Simulation summary

Within GGA-PBE, KGaSe$_{2}$ (I4/mcm, #140) is found to have a volume per atom of 28 Å3/atom.

Nb6RhSn (Pm-3) was studied in GGA-PBE, where its volume per atom equals 18 Å3/atom.